DFT results

compound; space group; case; method; ionization energy of the deepest defect level, measured from the nearer band edge [eV]; acceptor charge transition level referenced to the VBM [eV]; defect capture barrier E_b (classical) [eV]; acceptor-related emission peak energy [eV]
AgGaSeS; Cc; P on S's site; r²SCAN, against HSE06's band edges; 0.85; 0.85; 1.06; 0.80